Crystal	Symmetry	Theory	HV (empirical estimate) [GPa]	Longitudinal acoustic velocity (polycrystalline average) [km/s]	S-wave velocity of the polycrystalline material [km/s]	Debye characteristic temperature from elastic data [K]
Sn₂SiGe₇C₁₀	No. 5	GFN1-xTB (tight binding)	15.38	7.109	4.129	588.9
Ga₆P₅N	No. 157	DFT-PBEsol	8.574	6.212	3.580	448.8